Calculated properties

DFT (r2SCAN) gives tetragonal AlRu3Nb2(110) surface in P4/mmm (d_slab = 6.6 Å) a surface energy of 2.26 J/m2.

DFT (PBEsol) gives the (110) surface of BaCaZnAs2 in Cmc21 (16.7 Å film) a surface energy of 0.90 J/m2.

hybrid DFT (HSE06) predicts that cubic Al2Y6C(111) surface in Fm-3m (d_slab = 11.1 Å) (remark: doubtful: it includes the strain energy of another functional's geometry) has a surface energy of 1.04 J/m2.

HISS gives orthorhombic CrHfSi(001) surface in Pnma (d_slab = 11.7 Å) (remark: doubtful: it includes the strain energy of another functional's geometry) a surface energy of 3.06 J/m2.